Calculated properties

Pd<sub>8</sub>CdAu<sub>7</sub>Bi<sub>2</sub> (Cm); HISS (remark: doubtful: it includes the strain energy of another functional's geometry); energy of mixing ΔE<sub>mix</sub> (reference states: Pd<sub>4</sub>Au<sub>4</sub>Bi and Pd<sub>4</sub>Cd<sub>4</sub>Bi, both in space group I4/mmm): -18.26 meV per atom